First-principles data

At the r2SCAN level, Mg2MnVN4 (Pmn21) shows a NN V–N separation of 1.78 Å, a NN Mn–N separation of 1.92 Å and a NN Mg–N separation of 2.05 Å.

At the r2SCAN level, Mg2CrGa3 (Cmcm) shows a NN Cr–Ga separation of 2.56 Å and a NN Mg–Ga separation of 2.91 Å.

According to r2SCAN, CaLaPdSi2 (C2/m) has a d_NN(Si–Si) of 2.36 Å, a NN Pd–Si separation of 2.48 Å, a NN Ca–Si separation of 3.07 Å and a NN La–Pd separation of 3.16 Å.

According to r2SCAN, BeCr2Se4 (Fd-3m) has a NN Be–Se separation of 2.27 Å and a NN Cr–Se separation of 2.53 Å.

At the r²SCAN+rVV10 level, Sc3BiSb2 (Immm) shows a NN Sc–Sb separation of 2.93 Å and a NN Sc–Bi separation of 2.95 Å.

At the r²SCAN+rVV10 level, Cs3Ce3PuSe8 (R-3m) shows a NN Pu–Se separation of 2.93 Å, a NN Ce–Se separation of 2.94 Å and a NN Cs–Se separation of 3.61 Å.

According to r2SCAN, TiTaMnCo (F-43m) has a NN Ta–Mn separation of 2.61 Å, a NN Ti–Co separation of 2.61 Å and a NN Ti–Mn separation of 2.61 Å.

According to r2SCAN, Zr4InPN2 (P-6m2) has a NN Zr–N separation of 2.28 Å, a NN Zr–P separation of 2.63 Å and a NN Zr–In separation of 3.13 Å.

According to r2SCAN, Sc3GaN (Pm-3m) has a NN Sc–N separation of 2.18 Å and a NN Sc–Ga separation of 3.09 Å.

At the r²SCAN+U level, ordered Sr0.375Ca0.625MnO3 (P4/mmm) shows a NN Mn–O separation of 1.87 Å, a NN Ca–O separation of 2.34 Å and a NN Sr–O separation of 2.43 Å.

At the r²SCAN+rVV10 level, Cs2LiAuCl6 (I4/mmm) shows a NN Li–Cl separation of 2.25 Å, a NN Au–Cl separation of 2.31 Å and a NN Cs–Cl separation of 3.61 Å.

At the r2SCAN level, Ti3InN (Cmmm) shows a NN Ti–N separation of 2.04 Å and a NN Ti–In separation of 2.87 Å.

According to r2SCAN, Cs2MnH6 (P63mc) has a NN Mn–H separation of 1.64 Å and a NN Cs–H separation of 3.14 Å.

At the r2SCAN level, Na4BaO3 (Cc) shows a NN Na–O separation of 2.22 Å and a NN Ba–O separation of 2.56 Å.

At the r²SCAN+U level, Fe5Ti3O12 (P1) shows a NN Ti–O separation of 1.83 Å and a NN Fe–O separation of 1.92 Å.

According to r²SCAN+U, TiNbO4 (I41md) has a NN Nb–O separation of 1.93 Å and a NN Ti–O separation of 1.99 Å.